First-principles data

Calculations on V2CrRu in P4/mmm with r²SCAN yield a volume of 12.9 Å³/atom. With r²SCAN, we obtain for ZrCoSi in P4/nmm a volume of 14.9 Å³/atom. Calculations on Sr4In3Ge in Pmm2 with r²SCAN yield a volume of 34.3 Å³/atom. Calculations on monoclinic C9H12O3S in P21 with r2SCAN+rVV10 yield a volume of 9.2 Å³/atom.